Calculated properties

We ran r²SCAN on tetragonal InAlTeO6 (P4_2nm) and found that its net magnetic moment is 0.00 μB/atom.

When KLaPdO3 (C2/m) is calculated with GGA-PBE, the net magnetic moment is 0.00 μB/atom.

When CaGa2P2 (R-3m) is calculated with HSE, the net magnetic moment is 0.00 μB/atom.

When triclinic Mn2Pt5O12 (P-1) is calculated with r²SCAN+U+rVV10, the net magnetic moment is 0.00 μB/atom.

When RaBaBr4 (P4/mmm) is calculated with r²SCAN+rVV10, the net magnetic moment is 0.00 μB/atom.

We ran GGA-PBE on tetragonal YScH4 (P4/mmm) and found that its net magnetic moment is 0.00 μB/atom.

When hexagonal GdNi2Ir3 (P6/mmm) is calculated with r²SCAN, the net magnetic moment is 1.14 μB/atom.

We ran HSE on tetragonal PbSn5O6 (P4mm) and found that its net magnetic moment is 0.00 μB/atom.

We ran GGA-PBE on rhombohedral SrAuOBr (R3m) and found that its net magnetic moment is 0.00 μB/atom.

When tetragonal Tl3PbXeF5 (P4/nmm) is calculated with r²SCAN+rVV10, the net magnetic moment is 0.00 μB/atom.

When tetragonal copper(I) chloride (P4_2/m) is calculated with r²SCAN+rVV10, the net magnetic moment is 0.00 μB/atom.

We ran r²SCAN on KCdAu3(CN)6 (C2) and found that its net magnetic moment is 0.00 μB/atom.